Relaxed structures from a DFT study of the reaction CH3OH* → CH3O* + H* on Ru(10-15) precovered with 8.9 O per nm²

They can include metastable forms and reference structures, such as a clean host or a free molecule. Learned potentials proposed many of the starting structures, and made any amorphous part.

A slab (O12Ru80), relaxed in rev-vdW-DF2 with the first 40 atoms held:
92
Lattice="12.5651 0 0 -1.1695 10.7792 0 0 0 25" pbc="T T F"
Ru 6.883 0.747 6
Ru 6.591 3.442 6
Ru 6.299 6.136 6
Ru 6.006 8.831 6
Ru 0.308 0.034 6.134
Ru 0.016 2.728 6.134
Ru -0.276 5.423 6.134
Ru -0.569 8.118 6.134
Ru 4.544 1.856 6.803
Ru 4.252 4.551 6.803
Ru 3.96 7.246 6.803
Ru 3.667 9.941 6.803
Ru 10.535 1.143 6.937
Ru 10.242 3.838 6.937
Ru 9.95 6.533 6.937
Ru 9.657 9.227 6.937
Ru 2.498 0.271 7.607
Ru 2.205 2.966 7.607
Ru 1.913 5.661 7.607
Ru 1.621 8.355 7.607
Ru 8.196 2.252 7.741
Ru 7.903 4.947 7.741
Ru 7.611 7.642 7.741
Ru 7.318 10.337 7.741
Ru 0.159 1.381 8.411
Ru -0.134 4.075 8.411
Ru -0.426 6.77 8.411
Ru -0.718 9.465 8.411
Ru 6.149 0.667 8.544
Ru 5.857 3.362 8.544
Ru 5.564 6.057 8.544
Ru 5.272 8.752 8.544
Ru 10.385 2.49 9.214
Ru 10.092 5.185 9.214
Ru 9.8 7.88 9.214
Ru 9.508 10.574 9.214
Ru 3.81 1.777 9.348
Ru 3.518 4.471 9.348
Ru 3.225 7.166 9.348
Ru 2.933 9.861 9.348
Ru 8.326 0.908 9.995
Ru 8.037 3.598 10.011
Ru 7.751 6.281 10.003
Ru 7.492 8.997 10.042
Ru 1.786 0.195 10.124
Ru 1.492 2.885 10.128
Ru 1.194 5.591 10.136
Ru 0.904 8.271 10.133
Ru 5.989 2.009 10.819
Ru 5.702 4.722 10.829
Ru 5.412 7.404 10.794
Ru 5.116 10.105 10.809
Ru 11.977 1.311 10.937
Ru 11.679 3.992 10.939
Ru 11.399 6.68 10.934
Ru 11.072 9.382 10.944
Ru 3.923 0.427 11.604
Ru 3.638 3.121 11.603
Ru 3.343 5.816 11.603
Ru 3.047 8.515 11.606
Ru 9.401 5.09 11.835
Ru 9.099 7.838 11.771
Ru 8.789 10.449 11.786
Ru 9.684 2.414 11.85
Ru 1.704 1.543 12.34
Ru 1.406 4.243 12.344
Ru 0.792 9.628 12.339
Ru 1.152 6.944 12.364
Ru 7.5 0.776 12.52
Ru 7.195 3.522 12.527
Ru 6.682 8.951 12.512
Ru 6.957 6.211 12.554
O 9.34 0.917 13.226
Ru 11.956 2.668 13.158
Ru 11.673 5.346 13.155
O 8.834 6.465 13.2
Ru 11.35 8.064 13.158
Ru 11.051 10.722 13.158
O 9 3.699 13.273
Ru 4.334 10.03 13.349
Ru 5.291 1.94 13.358
Ru 4.945 4.634 13.362
Ru 4.543 7.322 13.394
O 6.468 7.608 13.915
O 0.659 1.419 14.034
O 0.076 6.836 14.036
O 0.399 4.13 14.059
O -0.216 9.52 14.068
O 3.976 8.684 14.635
O 5.196 0.586 14.694
O 4.943 3.251 14.695
O 4.333 5.865 14.658
